{"compound": "SrCd2I6", "space_group": "R-3m", "method": "HSE06+D3", "calculated minimum direct energy gap [eV]": 3.33, "D_calc [g/cm3]": 5.40, "decomposition energy ΔE_d (compound minus competing phases) [meV per atom]": 33}
{"compound": "Li₃La₃Bi₄", "space_group": "I4̄3d", "method": "r2SCAN", "D_calc [g/cm3]": 7.83, "decomposition energy ΔE_d (compound minus competing phases) [meV per atom]": 174, "cohesion energy [eV/atom]": 3.45}
{"compound": "Ba₄LaSbTe₄", "space_group": "R3m", "method": "r2SCAN+rVV10", "E_form [eV/atom]": -1.95}
{"compound": "Mn2MoN3", "space_group": "P63/mmc", "method": "r2SCAN", "D_calc [g/cm3]": 7.04, "density of states at the Fermi level [per eV per atom]": 0.285}